Task: estimate the Boltzmann equation in PET-MAD, on a structure that the potential relaxed and DFT didn't result for magnesium thioaluminate [No. 164] (temperature: 300).
Answer: MLIP-BTE ⟨κ_lat⟩ at 300 K 17.04 W/m·K, average isotopically pure lattice thermal conductivity at 300 K (BTE, machine-learning potential) 17.24 W/m·K, phonon ⟨Γ/ω⟩ at 300 K (MLIP, BTE) 1.00 %, relative coherence contribution to the lattice thermal conductivity at 300 K (BTE, machine-learned potential) 1.00 %, relative contribution of four-phonon processes to the scattering of heat-carrying modes at 300 K, from the Boltzmann transport equation with a machine-learned potential 5.0 % and phonon MFP at 50% of cumulative κL at 300 K from the Boltzmann transport equation with an MLIP 55.3 nm

Q: What does r²SCAN+U give for TiMnO₄ [No. 65]?
A: The modulus of elasticity in shear is 124 GPa and the modulus of elasticity in tension is 318 GPa.

Task: estimate the r²SCAN+rVV10 result for ordered In₀.₅Ga₀.₅S [No. 186].
Answer: crystallographic density Dx 4.32 g/cm³, formation energy with respect to competing phases 43 meV/atom and atomisation energy per atom 3.66 eV per atom

Q: What does r²SCAN give for the (210) surface of PtSi2 [Fm-3m]?
A: The workfunction is 4.9 eV.